ωB97M-V/SMD//B3LYP-D4 with no outer waters run on [Pd(SO4)(H2O)3] in aqueous solution, square planar, singlet, ligand bound by 1 sulfuryl O; ligand, in any protonation state: sulfate finished: Wiberg bond order from Pd to the ligand's sulfuryl O = 0.44, smallest WBI between Pd and a coordinated water molecule = 0.28, largest Pd–O(water) Wiberg bond index = 0.34